Calculated properties

Task: estimate the r²SCAN+D3 result for GaCl [Fm-3m, #225].
Answer: ΔEf -0.72 eV atom⁻¹